First-principles data

amorphous indium gallium zinc oxide (In:Ga:Zn = 2:1:3 in atomic ratio) with interstitial hydrogen, q = -1, hydroxyl with O–Zn = 1.97 Å and O–In = 2.14 Å, next O at 1.56 Å from H | r²SCAN (remark: a learned potential made the glass; this method's wavenumbers just missed their lab check) | O-H stretching vibration wavenumber without anharmonic correction 2931 cm⁻¹ | interatomic distance of the O–H bond 1.004 Å | Bader charge of H 0.62 e
amorphous indium gallium zinc oxide (In:Ga:Zn = 4:2:3 in atomic ratio) with interstitial hydrogen, q = -1, hydroxyl site: O coordinated by Zn (2.02 Å), Zn (2.06 Å), In (2.29 Å), next O 2.14 Å away from H | r²SCAN (remark: a learned potential made the glass; this method's wavenumbers just missed their lab check) | O-H stretching vibration wavenumber without anharmonic correction 3515 cm⁻¹ | interatomic distance of the O–H bond 0.978 Å | Bader charge of H 0.59 e
hydrogen interstitial defect in a-In-Ga-O, In/Ga = 2/1, q = -1, hydroxyl site: O coordinated by In (2.24 Å), In (2.29 Å), In (2.33 Å), next O 1.7 Å away from H | r²SCAN (remark: a learned potential made the glass; this method's wavenumbers just missed their lab check) | O-H stretching vibration wavenumber without anharmonic correction 3135 cm⁻¹ | interatomic distance of the O–H bond 0.994 Å | Bader charge of H 0.60 e
amorphous indium gallium zinc oxide (In:Ga:Zn = 2:3:1 in atomic ratio) with interstitial hydrogen, q = +1, hydroxyl with O–Ga = 1.91 Å and O–In = 2.16 Å, next O at 1.96 Å from H | r²SCAN (remark: a learned potential made the glass; this method's wavenumbers just missed their lab check) | O-H stretching vibration wavenumber without anharmonic correction 3480 cm⁻¹ | interatomic distance of the O–H bond 0.979 Å | Bader charge of H 0.61 e
amorphous indium gallium zinc oxide (In:Ga:Zn = 1:3:6 in atomic ratio) with interstitial hydrogen, q = -1, hydroxyl site: O coordinated by Zn (1.90 Å), Zn (2.21 Å), In (2.30 Å), next O 1.56 Å away from H | r²SCAN (remark: a learned potential made the glass; this method's wavenumbers just missed their lab check) | O-H stretching vibration wavenumber without anharmonic correction 2997 cm⁻¹ | interatomic distance of the O–H bond 0.997 Å | Bader charge of H 0.62 e
amorphous indium gallium zinc oxide (In:Ga:Zn = 4:1:1 in atomic ratio) with interstitial hydrogen, charge state q = -1, hydroxyl with r(O–Zn) = 2.17 Å, r(O–In) = 2.21, 2.40 Å and r(H···O) = 1.87 Å to the next O | r²SCAN (remark: a learned potential made the glass; this method's wavenumbers just missed their lab check) | O-H stretching vibration wavenumber without anharmonic correction 3362 cm⁻¹ | interatomic distance of the O–H bond 0.983 Å | Bader charge of H 0.60 e
amorphous indium gallium zinc oxide (In:Ga:Zn = 10:1:1 in atomic ratio) with interstitial hydrogen, q = +1, hydroxyl site: O coordinated by In (2.24 Å), In (2.29 Å), In (2.34 Å), next O 2.4 Å away from H | r²SCAN (remark: a learned potential made the glass; this method's wavenumbers just missed their lab check) | O-H stretching vibration wavenumber without anharmonic correction 3624 cm⁻¹ | interatomic distance of the O–H bond 0.974 Å | Bader charge of H 0.58 e
interstitial H in amorphous InGaZnO4 (cooling rate of 3 × 10¹² K/s), q = -1, hydroxyl site: O coordinated by Zn (1.99 Å), Zn (2.07 Å), Zn (2.08 Å), next O 1.87 Å away from H | r²SCAN (remark: a learned potential made the glass; this method's wavenumbers just missed their lab check) | O-H stretching vibration wavenumber without anharmonic correction 3303 cm⁻¹ | interatomic distance of the O–H bond 0.988 Å | Bader charge of H 0.61 e
hydrogen interstitial defect in a-In-Zn-O, In/Zn = 1/5, q = -1, hydroxyl site: O coordinated by Zn (1.99 Å), Zn (2.03 Å), In (2.57 Å), next O 1.66 Å away from H | r²SCAN (remark: a learned potential made the glass; this method's wavenumbers just missed their lab check) | O-H stretching vibration wavenumber without anharmonic correction 3121 cm⁻¹ | interatomic distance of the O–H bond 0.994 Å | Bader charge of H 0.60 e
hydrogen interstitial defect in a-In-Ga-O, In/Ga = 3/1, q = -1, hydroxyl with O–Ga = 1.91 Å and O–In = 2.23 Å, next O at 1.54 Å from H | r²SCAN (remark: a learned potential made the glass; this method's wavenumbers just missed their lab check) | O-H stretching vibration wavenumber without anharmonic correction 3068 cm⁻¹ | interatomic distance of the O–H bond 0.995 Å | Bader charge of H 0.62 e
hydrogen interstitial defect in a-In-Zn-O, In/Zn = 1/1, q = +1, hydroxyl site: O coordinated by In (2.19 Å), In (2.48 Å), In (2.56 Å), next O 2.36 Å away from H | r²SCAN (remark: a learned potential made the glass; this method's wavenumbers just missed their lab check) | O-H stretching vibration wavenumber without anharmonic correction 3661 cm⁻¹ | interatomic distance of the O–H bond 0.969 Å | Bader charge of H 0.53 e
amorphous indium gallium zinc oxide (In:Ga:Zn = 5:1:6 in atomic ratio) with interstitial hydrogen, q = +1, hydroxyl site: O coordinated by In (2.18 Å), In (2.22 Å), In (2.55 Å), next O 2.31 Å away from H | r²SCAN (remark: a learned potential made the glass; this method's wavenumbers just missed their lab check) | O-H stretching vibration wavenumber without anharmonic correction 3667 cm⁻¹ | interatomic distance of the O–H bond 0.971 Å | Bader charge of H 0.58 e
amorphous indium gallium zinc oxide (In:Ga:Zn = 1:2:1 in atomic ratio) with interstitial hydrogen, q = +1, hydroxyl with O–Ga = 1.89 Å and O–In = 2.23 Å, next O at 2.15 Å from H | r²SCAN (remark: a learned potential made the glass; this method's wavenumbers just missed their lab check) | O-H stretching vibration wavenumber without anharmonic correction 3573 cm⁻¹ | interatomic distance of the O–H bond 0.975 Å | Bader charge of H 0.62 e
amorphous indium gallium zinc oxide (In:Ga:Zn = 1:1:4 in atomic ratio) with interstitial hydrogen, charge state q = -1, hydroxyl with r(O–Zn) = 2.00 Å, r(O–In) = 2.28, 2.42 Å and r(H···O) = 2.3 Å to the next O | r²SCAN (remark: a learned potential made the glass; this method's wavenumbers just missed their lab check) | O-H stretching vibration wavenumber without anharmonic correction 3517 cm⁻¹ | interatomic distance of the O–H bond 0.979 Å | Bader charge of H 0.59 e
amorphous indium gallium zinc oxide (In:Ga:Zn = 3:1:2 in atomic ratio) with interstitial hydrogen, q = -1, hydroxyl site: O coordinated by In (2.29 Å), In (2.32 Å), In (2.37 Å), next O 2.32 Å away from H | r²SCAN (remark: a learned potential made the glass; this method's wavenumbers just missed their lab check) | O-H stretching vibration wavenumber without anharmonic correction 3572 cm⁻¹ | interatomic distance of the O–H bond 0.977 Å | Bader charge of H 0.59 e
interstitial H in amorphous In-W oxide (In:W = 5:1), charge +1, as a hydroxyl whose O is bonded to In at 2.16 Å, In at 2.17 Å, with the next O 2.25 Å from H | r²SCAN (remark: a learned potential made the glass; this method's wavenumbers just missed their lab check) | O-H stretching vibration wavenumber without anharmonic correction 3696 cm⁻¹ | interatomic distance of the O–H bond 0.969 Å | Bader charge of H 0.58 e
amorphous indium gallium zinc oxide (In:Ga:Zn = 3:2:1 in atomic ratio) with interstitial hydrogen, charge state q = +1, hydroxyl with r(O–Zn) = 2.05 Å, r(O–In) = 2.16, 2.63 Å and r(H···O) = 1.86 Å to the next O | r²SCAN (remark: a learned potential made the glass; this method's wavenumbers just missed their lab check) | O-H stretching vibration wavenumber without anharmonic correction 3516 cm⁻¹ | interatomic distance of the O–H bond 0.975 Å | Bader charge of H 0.58 e
amorphous indium gallium zinc oxide (In:Ga:Zn = 2:2:1 in atomic ratio) with interstitial hydrogen, q = -1, hydroxyl with O–Ga = 1.90 Å and O–In = 2.26 Å, next O at 2.01 Å from H | r²SCAN (remark: a learned potential made the glass; this method's wavenumbers just missed their lab check) | O-H stretching vibration wavenumber without anharmonic correction 3569 cm⁻¹ | interatomic distance of the O–H bond 0.975 Å | Bader charge of H 0.59 e
amorphous indium gallium zinc oxide (In:Ga:Zn = 2:1:2 in atomic ratio) with interstitial hydrogen, q = +1, hydroxyl with O–Zn = 1.97 Å and O–In = 2.25 Å, next O at 1.79 Å from H | r²SCAN (remark: a learned potential made the glass; this method's wavenumbers just missed their lab check) | O-H stretching vibration wavenumber without anharmonic correction 3350 cm⁻¹ | interatomic distance of the O–H bond 0.983 Å | Bader charge of H 0.59 e
hydrogen interstitial defect in a-In-Ga-O, In/Ga = 1/5, +1 charge, hydroxyl H on an O linked to Ga at 1.83, 2.07 Å, next O at 1.78 Å from H | r²SCAN (remark: a learned potential made the glass; this method's wavenumbers just missed their lab check) | O-H stretching vibration wavenumber without anharmonic correction 3337 cm⁻¹ | interatomic distance of the O–H bond 0.983 Å | Bader charge of H 0.61 e
H at an interstitial site in a-In2O3, q = -1, hydroxyl site: O coordinated by In (2.23 Å), In (2.26 Å), In (2.29 Å), next O 2.15 Å away from H | r²SCAN (remark: a learned potential made the glass; this method's wavenumbers just missed their lab check) | O-H stretching vibration wavenumber without anharmonic correction 3623 cm⁻¹ | interatomic distance of the O–H bond 0.973 Å | Bader charge of H 0.61 e
hydrogen interstitial defect in a-In-Ga-O, In/Ga = 1/1, -1 charge, hydroxyl H on an O linked to In at 2.09, 2.23 Å, next O at 1.66 Å from H | r²SCAN (remark: a learned potential made the glass; this method's wavenumbers just missed their lab check) | O-H stretching vibration wavenumber without anharmonic correction 3347 cm⁻¹ | interatomic distance of the O–H bond 0.980 Å | Bader charge of H 0.59 e
amorphous indium gallium zinc oxide (In:Ga:Zn = 5:1:3 in atomic ratio) with interstitial hydrogen, +1 charge, hydroxyl H on an O linked to In at 2.09, 2.15 Å, next O at 1.69 Å from H | r²SCAN (remark: a learned potential made the glass; this method's wavenumbers just missed their lab check) | O-H stretching vibration wavenumber without anharmonic correction 2996 cm⁻¹ | interatomic distance of the O–H bond 1.002 Å | Bader charge of H 0.62 e
interstitial H in amorphous Ga-Zn oxide (Ga:Zn = 1:5), charge +1, as a hydroxyl whose O is bonded to Ga at 1.84 Å, Zn at 2.03 Å, with the next O 1.68 Å from H | r²SCAN (remark: a learned potential made the glass; this method's wavenumbers just missed their lab check) | O-H stretching vibration wavenumber without anharmonic correction 3225 cm⁻¹ | interatomic distance of the O–H bond 0.987 Å | Bader charge of H 0.62 e